Simulation summary

Crystal & Space group & Case & Theory & Remark & Result & lab value \\
\hline
Ta$_4$Mn & I4/m & - & MACE-MPA-0 (machine-learned potential) & without LO-TO splitting & highest optical phonon frequency at Γ 196 cm⁻¹ & - \\
B1 TaC & - & (001) surface, 4.4 Å slab & DFT-LDA & doubtful: it includes the strain energy of another functional's geometry & surface energy σ 2.2 J/m^2 & TaC (phase not stated): mean surface energy = 1.29 J/m² (1373 K) \\
YbCuSb & Cmc2$_1$ & - & r2SCAN meta-GGA & - & density of states within about 0.4 eV of the Fermi energy 0.057 states/eV per atom & - \\
Ta2W2S7Se & Cm & As substituting for S (site 7 of 7), 1 in 21 & HSE06+D3(BJ) & - & density of states within about 0.4 eV of the Fermi energy 0.217 states/eV per atom & - \\
Rh$_4$Cu$_2$Ag$_3$ & Immm & - & DFT (PBEsol) & - & enthalpy of formation 0.2 eV/atom & - \\
CuGe3As4 & Pmn21 & (010) surface, 13.3 Å film & r2SCAN meta-GGA & - & work function φ 5.0 eV & - \\
CaScPt$_2$Al & I$\bar{4}$m2 & neutral Al-site vacancy, calculated in a cell of 45 atoms & HSE06 hybrid DFT & - & density of states within about 0.4 eV of the Fermi energy 0.431 states/eV per atom & - \\
MnNiS$_4$ & Imma & substitutional N impurity at the S site (next to 2 Mn and 1 Ni), N doping level: 6.25% & HSE06 hybrid DFT & not the ground state & density of states within about 0.4 eV of the Fermi energy 0.101 states/eV per atom; spin polarization near E$_F$ 78.56 %; net μ$_{spin}$ per cell 11 μ_B; maximum local spin moment 3.363 μ_B & - \\